DFT results

## AlCl₃ adsorbed on the clean RuAl(110) surface, molecularly adsorbed at 1.00 per nm²
r²SCAN+rVV10 results
remark: at best metastable, as a reacted form is lower in r2SCAN+rVV10
shortest adsorbate Al–surface Al bond length: 2.67 Å
min. d(Cl–Ru), adsorbate Cl to surface Ru: 2.60 Å
min. d(Al–Ru), adsorbate Al to surface Ru: 2.60 Å
largest change in Al–Cl bond distance upon adsorption: 0.119 Å

## amorphous InGaZnO4 (cooled at 3 K/ps), O atom (bonded to 1 Ga and 3 Zn; 3.88 Å from the defect) at interstitial H (charge +1; as a hydroxyl; nearest metals Ga at 2.4 Å, In at 2.6 Å, Zn at 2.7 Å, Zn at 2.7 Å and Ga at 2.9 Å)
DFT-r2SCAN results
remark: not checked against measurements; a learned potential made the glass; without the cell's charged background, about 0.2 eV higher per unit of positive charge; with the core hole its sign may differ
O 1s binding energy shift without final-state effects, relative to the O average in the defect-free film: -0.01 eV
initial-state oxygen 1s core-electron binding energy minus that of the same atom without the defect: -0.02 eV

## SiCl₃OCH₃(a) → CH₃O(a) + SiCl₃(a) at the Si-terminated TaSi₂(101̄2) surface
RPBE//rev-vdW-DF2 results
remark: not checked against measurements
energy of reaction with all species adsorbed separately: -0.32 eV

## SiF₃I* ⟶ SiF₃* + I* at the Si-terminated (011) facet of PtSi (lattice constants b < a < c)
rev-vdW-DF2 results
remark: not checked against measurements
energy of reaction with all species adsorbed separately: -1.50 eV

## ferroelectric orthorhombic HfO₂, F atom occupying an O lattice site complexed with a F atom occupying an O lattice site, most stable geometry for each charge state
DD-r²SCAN results
remark: not checked against measurements
algebraically smallest eigenvalue of Pij, the elastic dipole tensor, in the 0 charge state (positive if the crystal expands): -0.9 eV
intermediate eigenvalue of the elastic dipole tensor in charge state 0 (positive for lattice expansion): 2.8 eV
largest eigenvalue of the defect force-dipole tensor at charge 0 (positive when the defect expands the lattice): 7.2 eV

## tetragonal (P42/nmc) HfO2 with Ce on 12.5% of the cation sites, stress-free, one quasi-random Hf28Ce4O64 cell
r²SCAN+rVV10 results
remark: the tetragonal cell is distorted, and is tetragonal only on average
mean Ce charge state from Bader partitioning, positive for electron loss: 2.41 e
mean Hf charge state from Bader partitioning, positive for electron loss: 2.73 e
mean O charge state from Bader partitioning, positive for electron loss: -1.35 e

## *C₂H₄ → *CH₂CH + *H over Ru(101̄1)
RPBE//rev-vdW-DF2 results
transition-state energy relative to the adsorbed reactant: 0.42 eV
apparent activation barrier, referenced to the gas-phase reactant: -0.36 eV

## aqueous-phase reaction of Sc(OH)₂(OSc(OH)₂(H₂O))(H₂O) with HCl to give ScCl(OH)₂(H₂O) and Sc(OH)₃(H₂O), in pure water, 1 M undissociated molecules, continuum solvation only
LC-ωPBE-D3(BJ)/SMD//B3LYP-D4 results
remark: checked against only a few measurements
free-energy change ΔG from reactants to products at 25 °C: -29.6 kJ/mol

## gaseous Mo(C2H4)(CO)⁻, doublet, anion of: carbonyl(ethylene)molybdenum
r²SCAN-D4//ωB97X-D3(BJ) results
remark: a ground state's spin is unsure
electronic energy of the sextet relative to the doublet: 0.13 eV
electronic energy difference E(quartet) − E(doublet): 0.01 eV

## beta-Ga₂O₃ (C2/m), C atom occupying an O lattice site, O site surrounded by 4 Ga atoms averaging 2.01 Å away, m_tot(q = -1) = 1 μB, m_tot(q = -2) = 0 μB, q = -1 not in its ground-state configuration
DFT-r2SCAN results
remark: the host also self-traps holes; such barriers missed their lab check, and real ones can be far lower
Eb (Marcus), hole capture, q = -2: 0.58 eV

## gaseous BHFCl, name: chlorofluoroborane
ωB97M-V//ωB97X-D3(BJ) results
vertical IE: 12.34 eV
adiabatic IE: 11.92 eV

## pristine (100) surface of TiN, reaction WCl5 → WCl4* + Cl* at a full inhibitor layer of bis(dimethylamino)dimethylsilane (bound by SiMe2(NMe2)2 → SiC4H12N* + C2H6N*; 1.1 per nm²), less one molecule per cell,, 1.78 nm² supercell, gas pressure 10 Pa
transition-state theory on r²SCAN+rVV10 results
remark: not checked against measurements; its electronic state is in doubt; with estimated vibrations
Arrhenius Ea of the reaction from the adsorbed state at 400 °C: 0.99 eV
log10 of the attempt frequency for reaction from the adsorbed state in s⁻¹ at 400 °C: 13.2
log10 of the rate constant from the adsorbed state in s⁻¹ at 400 °C: 5.8
log10 of the reverse rate constant in s⁻¹ at 400 °C: 5.3
log10(r_fwd / s⁻¹) per site at 400 °C, reverse reaction neglected: 4.0

## anation of aqueous [Fe(H₂O)₆]²⁺ by Cl⁻ yielding [FeCl(H₂O)₅]⁺ + H₂O
r²SCAN-D4/SMD//B3LYP-D4 with 12 explicit outer waters results
remark: the same calculation in ωB97M-V/SMD missed its lab check; the method's mean absolute error on like measurements is 1.9 log units
log10 K_assoc at T = 25 °C: -0.7

## [Ge(C₂H₄NO₂)(OH)₅]²⁻ in aqueous solution, octahedral, singlet, ligand bound by 1 amine N; ligand, in any protonation state: glycinate
B3LYP-D4/C-PCM with no outer waters results
Ge–N coordination bond length for the ligand's amine group: 2.196 Å
minimum Ge–OH bond distance: 1.886 Å
max. germanium–hydroxide bond length r(Ge–OH): 1.905 Å

## V_O near the a-HfO₂/a-InGaZnO₄ interface, 5.1 Å deep in the a-InGaZnO₄ layer measured from interface 1, bonded to 2 Ga, 1 In and 1 Zn
DFT-r2SCAN results
remark: one site in one model; a metastable level in HSE06; the glass itself may hold the carrier; the same calculation in HSE06 missed its lab check
+1/0 trap level above the valence band edge of amorphous InGaZnO₄: 1.35 eV

## zinc-blende InAs, Cl interstitial, μi = μi(pure element) for every species
rev-vdW-DF2 with HSE06 band edges results
remark: a lower state may be missing; not checked against measurements
formation energy with the Fermi level at midgap: 0.26 eV
thermodynamically stable charge state at EF = E_VBM + Eg/2: 1 e

## gas-phase reaction Ru(cyclo[CHCHCHCHN])(EtCp) + Si(OH)(NH2)3 → Ru(OSi(NH2)3)(EtCp) + cyclo[CHCHCHCHNH], second reactant: a molecular model of a silanol on nitride; surface modeled: silicon nitride
ωB97X-D3(BJ) results
distance between the newly bonded H and N atoms in the second product: 1.00 Å
MBO(H–N) for the new bond in the second product: 0.99

## rutile TiO2 with 1 La for Ti and 1 Sb for Ti in 8 formula units, lowest arrangement found, stress-free, space group C2, the ideal rutile cell's axes a ≤ b
PBEsol on r²SCAN+rVV10 geometries results
remark: this method missed its lab check; the rutile cell is partly reconstructed; functionals give different forms of the rutile cell
aa component of the electronic dielectric tensor: 5.70
high-frequency relative permittivity ε∞ in the b direction: 5.70
c-axis electronic dielectric constant: 6.30

## ZnCl₂ (bulk) (Pna21), etch reaction ZnCl2(s) + en(g) → ZnCl2(en)(g) (en = ethylenediamine)
r²SCAN+rVV10 results
overall reaction energy per atom removed: -0.19 eV

## α-Ge, F interstitial complexed with a substitutional B impurity, most stable geometry for each charge state
DFT-HSE06 results
remark: the pair may not be bound
ΔEf (q = -2, EF = E_VBM) at a hydrostatic volume change ΔV/V0 = -1.5%: -99 meV
formation energy relative to the unstrained crystal at -2% biaxial strain in the (001) plane, most stable orientation, defect charge -2, Fermi energy at the valence band edge: -381 meV
change in defect formation energy at -1% strain under uniaxial stress along [110] for charge state -2, most favorable orientation, Fermi level at the VBM: -180 meV

## gaseous Ir(MeCp)(cod), name: (1,5-cyclooctadiene)(methylcyclopentadienyl)iridium
binary-encounter-Bethe (BEB) theory on Hartree-Fock orbitals with an ωB97M-V threshold results
remark: not checked against measurements; Hartree-Fock's electronic state may differ from DFT's
maximum total electron ionization cross section σ_max: 38.9 Å²
energy of the electron-impact ionisation cross-section maximum: 74 eV

## HfSi2 (Cmcm), interstitial Si
DFT-r2SCAN results
remark: not checked against measurements
effective defect formation energy in the stoichiometric compound at 300 °C: 3.54 eV

## the Pd vacancy on Pd/Si-terminated Fe2P-type Pd2Si(11-21), top atoms shifted to the lowest form found in the cut's own cell
RPBE + transition-state theory with r²SCAN vibrations results
remark: the same calculation in r2SCAN missed its lab check on pure metals' adatoms; the vibrations may not be converged with the k-points; the crystal distorts easily, so it may depend on the cell; may be far off, as the crystal is nearly unstable; the path runs obliquely to this direction
log₁₀(D⊥ / cm² s⁻¹) of the defect at 300 °C, perpendicular to [112̄]: -10.5
log10 of the surface mass-transport diffusivity δD (cm³/s) at 100 °C across [112̄], stoichiometric crystal: -30.2
log10 of the surface mass-transport diffusivity δD (cm³/s) at 300 °C across [112̄], stoichiometric crystal: -23.2
log10 of the surface mass-transport diffusivity δD (cm³/s) at 400 °C across [112̄], stoichiometric crystal: -21.3

## wurtzite-phase Al₀.₈₃Sc₀.₁₇N in which 4.17% vacancies on the cation sublattice are compensated by 4.17% vacancies on the nitrogen sublattice, 0 GPa, Al₃₈Sc₈N₄₆ quasirandom supercell, single configuration
r²SCAN+rVV10 results
ECN(Al): 3.9
average length of bonds to Al: 1.892 Å
ECN(Sc): 3.8
average length of bonds to Sc: 2.060 Å
ECN(N): 3.8
average length of bonds to N: 1.909 Å